With r2SCAN on HSE06 geometries, we obtain for a defect pair of O-site F and interstitial F in monoclinic hafnium dioxide (charge -1, spin 1/2, on the O site with 3 Hf at a mean 2.08 Å, about C1 symmetry, nucleus: Hf with 7 O at 2.04 to 2.21 Å, 4.06 Å from the atom with the most spin) a net spin on the atom (in its Voronoi cell) of 0.021 electrons.